{"compound": "hexagonal Y2O2S", "method": "derived from AMSET without the carriers' screening of phonons (r2SCAN's bands fitted to HSE06's, with spin-orbit coupling), and from the phonons' Boltzmann equation (r2SCAN+rVV10)", "peak figure of merit with electrons at 600 K for the lattice scaled from 300 K": 0.0323}
{"compound": "ordered Mg0.8Zn0.2Se", "space_group": "R3m", "method": "derived from AMSET without the carriers' screening of phonons (r2SCAN's bands fitted to HSE06's, with spin-orbit coupling), and from the phonons' Boltzmann equation (r2SCAN+rVV10)", "peak figure of merit with electrons at 600 K for the lattice scaled from 300 K": 0.0248}
{"compound": "ε-InSe", "method": "derived from AMSET without the carriers' screening of phonons (r2SCAN's bands fitted to HSE06's, with spin-orbit coupling), and from the phonons' Boltzmann equation (r2SCAN+rVV10)", "peak figure of merit with electrons at 600 K for the lattice scaled from 300 K": 0.084}
{"compound": "chalcopyrite ZnSiAs2", "method": "derived from AMSET without the carriers' screening of phonons (r2SCAN's bands fitted to HSE06's, with spin-orbit coupling), and from the phonons' Boltzmann equation (r2SCAN+rVV10)", "peak figure of merit with electrons at 600 K for the lattice scaled from 300 K": 0.31}
{"compound": "AgMgInSe3", "space_group": "Cm", "method": "derived from AMSET without the carriers' screening of phonons (r2SCAN's bands fitted to HSE06's, with spin-orbit coupling), and from the phonons' Boltzmann equation (r2SCAN+rVV10)", "peak figure of merit with electrons at 600 K for the lattice scaled from 300 K": 0.39}
{"compound": "β-GaS", "space_group": "P63/mmc", "method": "derived from AMSET without the carriers' screening of phonons (r2SCAN's bands fitted to HSE06's, with spin-orbit coupling), and from the phonons' Boltzmann equation (r2SCAN+rVV10)", "peak figure of merit with electrons at 600 K for the lattice scaled from 300 K": 0.103}
{"compound": "CsLiZnS2", "space_group": "I-4m2", "method": "derived from AMSET without the carriers' screening of phonons (r2SCAN's bands fitted to HSE06's, with spin-orbit coupling), and from the phonons' Boltzmann equation (r2SCAN)", "peak figure of merit with electrons at 600 K for the lattice scaled from 300 K": 0.0797}
{"compound": "MgHgCd2Te4", "space_group": "I-42m", "method": "derived from AMSET without the carriers' screening of phonons (r2SCAN's bands fitted to HSE06's, with spin-orbit coupling), and from the phonons' Boltzmann equation (r2SCAN+rVV10)", "peak figure of merit with electrons at 600 K for the lattice scaled from 300 K": 0.308}
{"compound": "Zn2SiTe4", "space_group": "I-42m", "method": "derived from AMSET without the carriers' screening of phonons (r2SCAN's bands fitted to HSE06's, with spin-orbit coupling), and from the phonons' Boltzmann equation (r2SCAN)", "peak figure of merit with electrons at 600 K for the lattice scaled from 300 K": 0.151}
{"compound": "Sr3AlO4F", "space_group": "I4/mcm", "method": "derived from AMSET without the carriers' screening of phonons (r2SCAN's bands fitted to HSE06's, with spin-orbit coupling), and from the phonons' Boltzmann equation (r2SCAN)", "peak figure of merit with electrons at 600 K for the lattice scaled from 300 K": 0.062}
{"compound": "PbLu2Te4", "space_group": "P2/m", "method": "derived from AMSET without the carriers' screening of phonons (r2SCAN's bands fitted to HSE06's, with spin-orbit coupling), and from the phonons' Boltzmann equation (r2SCAN+rVV10)", "peak figure of merit with electrons at 600 K for the lattice scaled from 300 K": 0.813}
{"compound": "sulvanite-type Cu3VTe4", "method": "derived from AMSET without the carriers' screening of phonons (r2SCAN's bands fitted to HSE06's, with spin-orbit coupling), and from the phonons' Boltzmann equation (r2SCAN+rVV10)", "peak figure of merit with electrons at 600 K for the lattice scaled from 300 K": 0.73}
{"compound": "Ag2MgGeS4", "space_group": "I-4", "method": "derived from AMSET without the carriers' screening of phonons (r2SCAN's bands fitted to HSE06's, with spin-orbit coupling), and from the phonons' Boltzmann equation (r2SCAN+rVV10)", "peak figure of merit with electrons at 600 K for the lattice scaled from 300 K": 0.54}
{"compound": "CaBi2Se4", "space_group": "R-3m", "method": "derived from AMSET without the carriers' screening of phonons (r2SCAN's bands fitted to HSE06's, with spin-orbit coupling), and from the phonons' Boltzmann equation (r2SCAN+rVV10)", "peak figure of merit with electrons at 600 K for the lattice scaled from 300 K": 0.111}
{"compound": "SrAl2SiO3N2", "space_group": "P212121", "method": "derived from AMSET without the carriers' screening of phonons (r2SCAN's bands fitted to HSE06's, with spin-orbit coupling), and from the phonons' Boltzmann equation (r2SCAN)", "peak figure of merit with electrons at 600 K for the lattice scaled from 300 K": 0.0499}
{"compound": "CaAg2SnS4", "space_group": "P-42m", "method": "derived from AMSET without the carriers' screening of phonons (r2SCAN's bands fitted to HSE06's, with spin-orbit coupling), and from the phonons' Boltzmann equation (r2SCAN)", "peak figure of merit with electrons at 600 K for the lattice scaled from 300 K": 0.45}
{"compound": "olivine-type Mg2SiS4", "space_group": "Pnma", "method": "derived from AMSET without the carriers' screening of phonons (r2SCAN's bands fitted to HSE06's, with spin-orbit coupling), and from the phonons' Boltzmann equation (r2SCAN)", "peak figure of merit with electrons at 600 K for the lattice scaled from 300 K": 0.070}
{"compound": "CuMg2GaSe4", "space_group": "I-42m", "method": "derived from AMSET without the carriers' screening of phonons (r2SCAN's bands fitted to HSE06's, with spin-orbit coupling), and from the phonons' Boltzmann equation (r2SCAN)", "peak figure of merit with electrons at 600 K for the lattice scaled from 300 K": 0.1}
{"compound": "BiPdSbO6", "space_group": "P312", "method": "derived from AMSET without the carriers' screening of phonons (r2SCAN's bands fitted to HSE06's, with spin-orbit coupling), and from the phonons' Boltzmann equation (r2SCAN)", "peak figure of merit with electrons at 600 K for the lattice scaled from 300 K": 0.0431}
{"compound": "NaSb3O4Br2", "space_group": "Amm2", "method": "derived from AMSET without the carriers' screening of phonons (r2SCAN's bands fitted to HSE06's, with spin-orbit coupling), and from the phonons' Boltzmann equation (r2SCAN+rVV10)", "peak figure of merit with electrons at 600 K for the lattice scaled from 300 K": 0.088}
{"compound": "ScAlCO", "space_group": "P63mc", "method": "derived from AMSET without the carriers' screening of phonons (r2SCAN's bands fitted to HSE06's, with spin-orbit coupling), and from the phonons' Boltzmann equation (r2SCAN)", "peak figure of merit with electrons at 600 K for the lattice scaled from 300 K": 0.0794}
{"compound": "ScInS3", "space_group": "I41/amd", "system": "temperature: 600, bands: hse06, carriers: electrons, doping: 19", "method": "derived from AMSET without the carriers' screening of phonons (r2SCAN's bands fitted to HSE06's, with spin-orbit coupling), and from the phonons' Boltzmann equation (r2SCAN)", "peak figure of merit with electrons at 600 K for the lattice scaled from 300 K": 0.103}
{"compound": "Th2N2S", "space_group": "P-3m1", "method": "derived from AMSET without the carriers' screening of phonons (r2SCAN's bands fitted to HSE06's, with spin-orbit coupling), and from the phonons' Boltzmann equation (r2SCAN+rVV10)", "peak figure of merit with electrons at 600 K for the lattice scaled from 300 K": 0.0362}
{"compound": "Ag2Ga2SeS3", "space_group": "C2", "method": "derived from AMSET without the carriers' screening of phonons (r2SCAN's bands fitted to HSE06's, with spin-orbit coupling), and from the phonons' Boltzmann equation (r2SCAN+rVV10)", "peak figure of merit with electrons at 600 K for the lattice scaled from 300 K": 0.55}